Calculated properties

At the HSE06 hybrid DFT level, Tc on C's site in C (Fd-3m) (charge +1, spin 1, about Td symmetry, nucleus: C with 3 C at 1.51 Å and 1 Tc at 1.84 Å, 1.84 Å from the atom with the most spin, mean of 4 alike) shows a principal ¹³C hyperfine value (smallest in size) of -14.1 MHz, a principal ¹³C hyperfine value (middle in size) of -14.1 MHz, a principal ¹³C hyperfine value (largest in size) of -14.7 MHz and a core-polarization part of the isotropic ¹³C hyperfine coupling of 2.56 MHz.